First-principles data

Fe4Te7S in R3 / PBEsol (remark: doubtful: it includes the strain energy of another functional's geometry) / heat of formation: -0.2 eV per atom
alpha-SnO / SevenNet-l3i5 (machine-learned potential) (remark: doubtful: it includes the strain energy of another functional's geometry) / heat of formation: -1.3 eV per atom [experiment: formation enthalpy -286 kJ/mol (tetragonal)]
hexagonal BAs in P63/mmc, ultrathin sheet, 1 layer / PET-OMAD-S (machine-learned potential) (remark: doubtful: it includes the strain energy of another functional's geometry) / heat of formation: 0.5 eV per atom
monoclinic Al6AsP2Sb3 in Cm / PBE / heat of formation: -0.3 eV per atom
HfTi2Ta3N6 in Pmm2 / PBE / heat of formation: -1.3 eV per atom
orthorhombic Ce2Al2GeSi in Imm2 / PBE / heat of formation: -0.6 eV per atom
cubic Cd4S3O in P-43m / SevenNet-l3i5 (machine-learned potential) / heat of formation: -0.7 eV per atom
SrRuO3 in I4/mcm / PBEsol (remark: doubtful: it includes the strain energy of another functional's geometry) / heat of formation: -2.0 eV per atom
monoclinic TaWS4 in Cm / vdW-DF-cx (remark: doubtful: it includes the strain energy of another functional's geometry) / heat of formation: -1.1 eV per atom
orthorhombic Pb4HfZrSn2O12 in Amm2 / AM05 (remark: doubtful: it includes the strain energy of another functional's geometry) / heat of formation: -1.9 eV per atom
trigonal Pt3Se4Te2 in P3m1, ultrathin sheet, 1 layer / SevenNet-l3i5 (machine-learned potential) (remark: doubtful: it includes the strain energy of another functional's geometry) / heat of formation: -0.4 eV per atom
orthorhombic TiNbP2 in Imm2 / MACE-MPA-0 (machine-learned potential) / heat of formation: -1.1 eV per atom
monoclinic HgZnS2 in P2 / r2SCAN (remark: doubtful) / heat of formation: -0.4 eV per atom
Ta2VMoO6 in R3 / vdW-DF (remark: doubtful: it includes the strain energy of another functional's geometry) / heat of formation: -2.3 eV per atom
MgCd2Zn3O6 in Cm / SevenNet-l3i5 (machine-learned potential) / heat of formation: -1.5 eV per atom
ThCr2Si2-type LaPd2As2 / PBE / heat of formation: -0.9 eV per atom
orthorhombic Au4PbSiP4 in Amm2 / PET-MAD-S 1.6 (machine-learned potential) / heat of formation: 0.0 eV per atom
trigonal SrCd2P2 in P-3m1 / SevenNet-l3i5+D3(BJ) (machine-learned potential) / heat of formation: -0.6 eV per atom
Si5C3Sn2 in Imm2 / PBEsol / heat of formation: 0.7 eV per atom
SiGeC2 in P-4m2 / LDA (remark: doubtful: it includes the strain energy of another functional's geometry) / heat of formation: 0.1 eV per atom
rhombohedral NbMoAl10 in R-3 / rev-vdW-DF2 (remark: doubtful: it includes the strain energy of another functional's geometry) / heat of formation: -0.2 eV per atom
tetragonal PbCdSeS in I-4m2 / PBE (remark: doubtful: it includes the strain energy of another functional's geometry) / heat of formation: -0.5 eV per atom
tetragonal HfZrTiGeO8 in I-4 / r2SCAN (remark: doubtful: it includes the strain energy of another functional's geometry) / heat of formation: -3.2 eV per atom
monoclinic Ga4Te2SeS in Pm, ultrathin sheet, 1 layer / PBE+D3(BJ) / heat of formation: -0.4 eV per atom